Computed values

Al1 Mg1 Pd1 Pt1 in F-43m, no. 216 / r²SCAN+SOC / formation energy per atom -0.91 eV per atom
Ba1 Ga1 Si1 in Pmmm, no. 47 / DFT (r2SCAN) / formation energy per atom -0.56 eV per atom